First-principles data

indium(III) phosphide, O(P)-S(P) associate, charge +1, spin 1/2, about Cs symmetry, nucleus: In with 1 O at 2.30 Å and 3 P at 2.57 to 2.59 Å, 3.74 Å from the atom with the most spin, mean of 2 alike / HSE06 (remark: this charge is never the stable one; the isotropic part lacks core polarization) / isotropic ¹¹⁵In hyperfine coupling a 582 MHz / axial ¹¹⁵In hyperfine coupling b (A∥ = a + 2b) 23.5 MHz
c-indium(III) oxide, N(O)-Sn(In) associate, charge +1, spin 1/2, on the In site with 6 O at a mean 2.18 Å, about C1 symmetry, nucleus: In with 5 O at 2.16 to 2.23 Å and 1 N at 2.17 Å, 2.17 Å from the atom with the most spin / DD-PBE0 on HSE06 geometries (remark: the isotropic part lacks core polarization) / isotropic ¹¹⁵In hyperfine coupling a -163 MHz / axial ¹¹⁵In hyperfine coupling b (A∥ = a + 2b) -0.84 MHz